{"compound": "enargite-type Cu3PSe4", "system": "substitutional tin on the phosphorus site (Sn_P), 1 in 4", "method": "PBEsol", "substitution energy [eV]": -0.72}
{"compound": "InCrO2", "space_group": "R-3m, No. 166", "system": "substitutional thallium on the indium site (Tl_In), 1 in 7", "method": "PBEsol", "substitution energy [eV]": 0.62}
{"compound": "NbPdSi", "space_group": "Pnma", "system": "Pt substituting for Pd, 1 in 8", "method": "r2SCAN+rVV10", "substitution energy [eV]": -0.46}
{"compound": "TiW2", "space_group": "Fd-3m, No. 227", "system": "substitutional hafnium on the titanium site (Hf_Ti), 1 in 8", "method": "LDA", "remark": "doubtful: it includes the strain energy of another functional's geometry", "substitution energy [eV]": -0.60}
{"compound": "YAuAl", "space_group": "Pnma, No. 62", "system": "substitutional cadmium on the gold site (Cd_Au), 1 in 8", "method": "r2SCAN+SOC", "remark": "doubtful: it includes the strain energy of another functional's geometry", "substitution energy [eV]": 1.58}
{"compound": "Ba2Au2Al6Si3", "space_group": "I4mm, No. 107", "system": "substitutional cadmium on the aluminum site (Cd_Al) (next to 1 Al and 4 Au), 1 in 12", "method": "r2SCAN", "substitution energy [eV]": 0.58}
{"compound": "6H-BaFeO3", "system": "substitutional arsenic on the iron site (As_Fe) (site 2 of 2), 1 in 6", "method": "r2SCAN+rVV10", "substitution energy [eV]": -0.26}
{"compound": "Zr2WTi2C5", "space_group": "R3m, No. 160", "system": "substitutional phosphorus on the carbon site (P_C) (next to 3 Ti and 3 W), 1 in 20", "method": "PBEsol", "substitution energy [eV]": 0.09}
{"compound": "InAl2P3", "space_group": "R3, No. 146", "system": "substitutional lead on the aluminum site (Pb_Al) (site 1 of 2), 1 in 16", "method": "MS-B86bl", "remark": "doubtful: it includes the strain energy of another functional's geometry", "substitution energy [eV]": 2.87}
{"compound": "thortveitite-type Sc2Si2O7", "system": "substitutional chromium on the silicon site (Cr_Si), 1 in 8", "method": "r2SCAN", "substitution energy [eV]": 3.30}
{"compound": "D03 Fe3Ga", "space_group": "Fm-3m, No. 225", "system": "substitutional mercury on the gallium site (Hg_Ga), 1 in 8", "method": "LDA", "substitution energy [eV]": 2.24}
{"compound": "YCuPbS3", "space_group": "Pnma, No. 62", "system": "substitutional tin on the lead site (Sn_Pb), 1 in 8", "method": "r2SCAN", "substitution energy [eV]": 0.68}
{"compound": "1T-VS2", "system": "substitutional tin on the sulfur site (Sn_S), 1 in 18", "method": "HSE06+D3(BJ)", "remark": "doubtful: it includes the strain energy of another functional's geometry", "substitution energy [eV]": 0.26}
{"compound": "ZrRh3Zn2", "space_group": "P-3m1, No. 164", "system": "substitutional vanadium on the zirconium site, 1 in 6", "method": "PET-OMat-S (machine-learned potential)", "substitution energy [eV]": 1.21}
{"compound": "Hf3WAl8", "space_group": "R3m, No. 160", "system": "substitutional zinc on the aluminum site (Zn_Al) (site 2 of 4), 1 in 32", "method": "PBEsol", "substitution energy [eV]": -0.28}
{"compound": "Nb3S4", "space_group": "P63/m", "system": "Mo substituting for Nb, 1 in 12", "method": "HSE06", "substitution energy [eV]": 0.89}
{"compound": "Y3TaO7", "space_group": "Cmcm, No. 63", "system": "substitutional hafnium on the tantalum site (Hf_Ta), 1 in 4", "method": "LDA", "remark": "doubtful: it includes the strain energy of another functional's geometry", "substitution energy [eV]": 0.64}
{"compound": "YRh7", "space_group": "Fm-3m, No. 225", "system": "substitutional copper on the rhodium site (Cu_Rh) (next to 12 Rh), 1 in 28", "method": "r2SCAN", "substitution energy [eV]": 0.71}
{"compound": "Ti5Si3", "space_group": "P63/mcm", "system": "Pt substituting for Ti (15-fold site), 1 in 20", "method": "r2SCAN", "substitution energy [eV]": 0.41}
{"compound": "Ga3AlP4", "space_group": "C2221, No. 20", "system": "substitutional lead on the aluminum site (Pb_Al), 1 in 8", "method": "r2SCAN+rVV10", "substitution energy [eV]": 3.02}
{"compound": "ZrAuGa", "space_group": "Pnma, No. 62", "system": "substitutional lead on the gallium site (Pb_Ga), 1 in 8", "method": "r2SCAN", "substitution energy [eV]": 1.62}
{"compound": "CrPt4PdP", "space_group": "P4/mmm, No. 123", "system": "substitutional gallium on the platinum site (Ga_Pt), 1 in 16", "method": "r2SCAN", "substitution energy [eV]": 0.09}
{"compound": "zincblende InP", "system": "substitutional scandium on the indium site (Sc_In), 1 in 16", "method": "HSE06", "remark": "doubtful: it includes the strain energy of another functional's geometry", "substitution energy [eV]": -1.45}
{"compound": "LaCoIn5", "space_group": "P4/mmm, No. 123", "system": "substitutional strontium on the lanthanum site (Sr_La), 1 in 4", "method": "r2SCAN+rVV10", "remark": "doubtful", "substitution energy [eV]": 0.86}
{"compound": "SrAuP", "space_group": "P-6m2", "system": "Ca substituting for Sr (site 1 of 2), 1 in 12", "method": "r2SCAN", "substitution energy [eV]": 0.22}
{"compound": "high-temperature tetragonal NbPO5", "system": "substitutional tin on the niobium site (Sn_Nb), 1 in 4", "method": "HSE06", "remark": "doubtful: it includes the strain energy of another functional's geometry", "substitution energy [eV]": 6.89}
{"compound": "W3Rh5", "space_group": "Amm2, No. 38", "system": "substitutional niobium on the tungsten site (Nb_W) (site 1 of 3), 1 in 12", "method": "SevenNet-0 (machine-learned potential)", "substitution energy [eV]": -0.75}
{"compound": "Zn4SnGeO8", "space_group": "I-4m2, No. 119", "system": "substitutional antimony on the zinc site (Sb_Zn), 1 in 8", "method": "HSE06", "remark": "doubtful: it includes the strain energy of another functional's geometry", "substitution energy [eV]": 3.28}
{"compound": "SiSn", "space_group": "P1, No. 1", "system": "substitutional arsenic on the tin site (As_Sn) (next to 2 Si and 2 Sn), 1 in 16", "method": "r2SCAN", "substitution energy [eV]": 0.00}
{"compound": "UB2C", "space_group": "R-3m, No. 166", "system": "substitutional sulfur on the carbon site (S_C), 1 in 6", "method": "LDA", "remark": "doubtful: it includes the strain energy of another functional's geometry", "substitution energy [eV]": 0.90}
{"compound": "IrNiCu2Al4", "space_group": "Cmm2, No. 35", "system": "substitutional platinum on the iridium site (Pt_Ir), 1 in 4", "method": "rMS-RPBEl", "remark": "doubtful: it includes the strain energy of another functional's geometry", "substitution energy [eV]": -0.02}
{"compound": "MgGd3O", "space_group": "R-3m, No. 166", "system": "substitutional copper on the magnesium site (Cu_Mg), 1 in 6", "method": "PBEsol", "substitution energy [eV]": 0.60}